{"formula": "cubic Ir (111)/hexagonal BeO (0001)A", "xc": "r2SCAN+rVV10 with HSE06 band edges", "remark": "this method failed a lab check: a barrier's change between two metals on one substrate", "n-SBH [eV]": 5.77, "p-SBH [eV]": 3.82}
{"formula": "Ta (110)/rutile-structured IrO₂ (110)", "xc": "r2SCAN+rVV10", "interfacial spacing d [Å]": 1.32}
{"formula": "Nb₃Zn gate electrode on amorphous ZrO₂", "xc": "DFT (r2SCAN)", "remark": "a learned potential made the glass", "vacuum work function of the electrode cleaved from the insulator [eV]": 3.893, "rigid work of separation [J m-2]": 2.270}
{"formula": "orthorhombic TiP₂S₆ (110) on a cubic CaO (100) substrate", "xc": "r2SCAN+rVV10", "interface separation energy [J m-2]": 0.27, "minimum interfacial distance [Å]": 2.98, "interface dipole potential step ΔV [eV]": 1.13}
{"formula": "cubic BeTe (110)/tetragonal AlInP₂ (112) [zincblende (110)], lattice match 4", "xc": "hybrid DFT (HSE06)", "remark": "this method missed its lab check", "valence-band edge of BeTe above that of AlInP₂ [eV]": 0.34, "conduction-band edge of BeTe above that of AlInP₂ [eV]": 0.54}
{"formula": "tetragonal Hf₂Si (001) on a tetragonal HgCdTe₂ (001) [zincblende (100)] substrate", "xc": "r2SCAN+rVV10", "remark": "this method failed a lab check: work of separation", "interface separation energy [J m-2]": 2.55}
{"formula": "Pt₂Ge/diamond (111) interface", "xc": "r2SCAN with HSE06 band edges", "remark": "this method failed its lab check", "n-SBH [eV]": 4.31, "p-SBH [eV]": 0.98}
{"formula": "tetragonal TiAlN₂ (001) [rock salt (100)]/tetragonal CdZnTe₂ (001) [zincblende (100)]", "xc": "r2SCAN+rVV10 with HSE06 band edges", "remark": "this method failed a lab check: a barrier's change between two metals on one substrate", "n-SBH [eV]": 0.33, "p-SBH [eV]": 1.19}
{"formula": "cubic ScSb (100) on a hexagonal ThIr₅ (10-10) substrate", "xc": "r2SCAN+rVV10", "interface separation energy [J m-2]": 2.34, "minimum interfacial distance [Å]": 2.45, "contact potential across the interface [eV]": -1.40}
{"formula": "amorphous NdO₁.₀₉N₀.₂₇/GaN", "xc": "dielectric-dependent PBE0", "remark": "a learned potential made the glass; 4f levels left out", "computed electronic band gap of the insulating layer [eV]": 3.363}
{"formula": "rhombohedral NaN₃ (01-12) on a tetragonal Zr₃GeO₈ (001) substrate", "xc": "r2SCAN+rVV10", "interface separation energy [J m-2]": 0.69, "minimum interfacial distance [Å]": 2.25, "interface dipole potential step ΔV [eV]": -1.64}
{"formula": "tetragonal Mn₂Au (001)/orthorhombic OsSb₂ (101)", "xc": "r2SCAN+rVV10 with HSE06 band edges", "remark": "this method failed a lab check: a barrier's change between two metals on one substrate", "n-SBH [eV]": 0.78, "p-SBH [eV]": 0.10}
{"formula": "Re/InAlP₂ (001) interface", "xc": "r2SCAN with HSE06 band edges", "remark": "this method failed a lab check: a barrier's change between two contacts on one III–V crystal; this method failed a lab check: a barrier's change between two nitrides or other such compounds on Si or Ge", "n-SBH [eV]": 1.02, "p-SBH [eV]": 1.21}
{"formula": "YSi/GaN (0001) interface", "xc": "r2SCAN with HSE06 band edges", "remark": "this method failed its lab check", "n-SBH [eV]": 0.78, "p-SBH [eV]": 2.37}
{"formula": "Nb6C5 on BeTe(110)", "xc": "r2SCAN with HSE06 band edges", "remark": "this method failed its lab check", "n-SBH [eV]": 1.69, "p-SBH [eV]": 0.72}
{"formula": "hexagonal V₂AlC (10-10) on a cubic SrS (100) substrate", "xc": "r2SCAN+rVV10", "minimum interfacial distance [Å]": 2.45, "interface dipole potential step ΔV [eV]": 2.05}
{"formula": "Cu₃Au (111)/zircon-structured HfSiO₄ (101)", "xc": "r2SCAN+rVV10", "remark": "this method failed a lab check: a work of adhesion's change between two substrates", "work of interfacial separation per unit area [J m-2]": 0.97, "Wad (capped at 2γ_metal) [J m-2]": 0.97, "contact angle θ [deg]": 114}
{"formula": "largely disordered Tl₃Mo gate electrode on amorphous Al₂O₃, interfacial oxygen 4.5 nm⁻²", "xc": "DFT (r2SCAN)", "remark": "a learned potential made the glass; this method failed its lab check", "effective work function [eV]": 4.509}
{"formula": "Pnma GeSe(100) on P21/m PbTi3O7(101)", "xc": "r2SCAN+rVV10 with HSE06 band edges", "valence-band edge of GeSe above that of PbTi₃O₇ [eV]": 2.38, "conduction-band edge of GeSe above that of PbTi₃O₇ [eV]": 0.43}
{"formula": "TiAl on CdSe(000-1)", "xc": "DFT (r2SCAN)", "interface energy E_int [J m-2]": -0.08}
{"formula": "Na (110)/TiO₂ (001) (brookite type)", "xc": "r2SCAN+rVV10", "remark": "this method failed its lab check", "work of interfacial separation per unit area [J m-2]": 1.13, "Wad (capped at 2γ_metal) [J m-2]": 0.53, "contact angle θ [deg]": 0}
{"formula": "hexagonal Mg (10-11) on a monoclinic MgWO₄ (110) substrate", "xc": "r2SCAN+rVV10", "remark": "this method failed a lab check: work of separation", "interface separation energy [J m-2]": 1.66}
{"formula": "IrSi/β-Ga₂O₃ (100) interface", "xc": "DFT (r2SCAN)", "interface energy E_int [J m-2]": 1.11}
{"formula": "amorphous Er₀.₅Mg₀.₅O₀.₉₁N₀.₂₃/1L WSe₂", "xc": "dielectric-dependent PBE0", "remark": "a learned potential made the glass; this method failed its lab check; 4f levels left out", "computed electronic band gap of the insulating layer [eV]": 3.866}
{"formula": "MoSi₂/Ga₂AsP (001) interface", "xc": "r2SCAN with HSE06 band edges", "remark": "this method failed a lab check: a barrier's change between two contacts on one III–V crystal; this method failed a lab check: a barrier's change between two nitrides or other such compounds on Si or Ge", "n-SBH [eV]": 1.13, "p-SBH [eV]": 0.67}
{"formula": "Zn₀.₁₈₇₅Mg₀.₈₁₂₅S₀.₇₅Te₀.₂₅/Hg₀.₀₆₂₅Mg₀.₉₃₇₅S heterojunction grown on GaAs(001)", "xc": "HSE06 + spin-orbit coupling", "conduction-band edge of Hg₀.₀₆₂₅Mg₀.₉₃₇₅S above that of Zn₀.₁₈₇₅Mg₀.₈₁₂₅S₀.₇₅Te₀.₂₅ [eV]": -0.307, "valence-band edge of Zn₀.₁₈₇₅Mg₀.₈₁₂₅S₀.₇₅Te₀.₂₅ above that of Hg₀.₀₆₂₅Mg₀.₉₃₇₅S [eV]": 1.318, "computed energy gap of Zn₀.₁₈₇₅Mg₀.₈₁₂₅S₀.₇₅Te₀.₂₅ [eV]": 2.798, "computed energy gap of Hg₀.₀₆₂₅Mg₀.₉₃₇₅S [eV]": 3.809}
{"formula": "cubic ScS (100) on a tetragonal SnO₂ (100) substrate", "xc": "r2SCAN+rVV10", "minimum interfacial distance [Å]": 1.84, "interface dipole potential step ΔV [eV]": -3.08}
{"formula": "PdCu3 on 6H-SiC(0001)", "xc": "DFT (r2SCAN)", "interface energy E_int [J m-2]": 1.17}
{"formula": "Fm-3m LiF(100) on R3m InSe(0001)", "xc": "r2SCAN+rVV10 with HSE06 band edges", "valence-band edge of LiF above that of InSe [eV]": -3.44, "conduction-band edge of LiF above that of InSe [eV]": 7.28}
{"formula": "interstitial fluorine impurity at the interface between Al(001) and Si(001)", "case": "1.69 x 10^14 cm^-2", "xc": "DFT (r2SCAN)", "remark": "another sort of site lies lower; a lone dopant may differ; an idealized interface; this method failed its lab check", "Schottky barrier height for electrons, φBn [eV]": 0.63, "SBH for holes [eV]": 0.15}
{"formula": "cubic Sc₂O₃ (100) on a tetragonal Ca₄P₂O (001) substrate", "xc": "r2SCAN+rVV10", "interface separation energy [J m-2]": 1.73, "minimum interfacial distance [Å]": 2.20, "interface dipole potential step ΔV [eV]": -1.13}
{"formula": "LaS/Si (100) interface", "xc": "r2SCAN with HSE06 band edges", "remark": "this method failed its lab check", "n-SBH [eV]": 0.32, "p-SBH [eV]": 0.80}